DFT results

crystal & symmetry & case & method & result \\
\hline
C & Fd-3m & Si on C's site next to interstitial C, charge +1, C1 but nearly Cs symmetry & RPBE at r2SCAN's lattice & shortest C–C bond length at the defect 1.303 angstrom \\
tungstenite (tungsten disulphide) & P6$_3$/mmc & complex formed by C on the S site and C on the S site, 2H, exp. lattice constants, q = -2, D$_{3h}$ defect symmetry & HSE06 & carbon–carbon bond distance in the defect centre 1.687 angstrom \\